DFT results

* CoAu5 (P4/mmm): rev-vdW-DF2+SOC DOS within ~0.2 eV of EF 0.713 states/eV per atom, largest atomic spin magnetic moment 1.716 Bohr magnetons, max. abs. orbital moment on a single atom 0.061 Bohr magnetons